DFT results

Mo atom inserted into amorphous Al₂O₃, Fermi level at mid-gap by PBEsol on r2SCAN geometries (remark: not checked against measurements; a learned potential made the glass; a higher charge may be more stable; this method may prefer other sites) => ground-state charge state 3 e
interstitial Al in porous organosilicate glass (SiCOH) (methyl:Si ratio 2:3), Fermi level at mid-gap by DD-PBE0 on r2SCAN geometries (remark: not checked against measurements; the glass is a bond-switching model) => ground-state charge state 1 e
Na atom inserted into amorphous GeO₂, Fermi level at mid-gap by PBEsol on r2SCAN geometries (remark: not checked against measurements; a learned potential made the glass) => ground-state charge state 1 e
an extra Al atom in hydrogenated amorphous carbon (a-C:H) with 36% H, Fermi level at mid-gap by HSE06 on r2SCAN geometries (remark: not checked against measurements; the glass is a bond-switching model; no lower charge was tried; an electronic state is unsure) => ground-state charge state 0.00 e